Simulation summary

Tl solute atom in the Σ7 (321)/[-111] symmetric tilt GB in face-centred cubic Au, substituting for Au 0.6 Å from the boundary plane, one solute atom per 0.95 nm²
functional: r2SCAN
remark: this method missed its lab check
impurity segregation energy with respect to the substitutional position in bulk Au (negative = attractive): -0.35 eV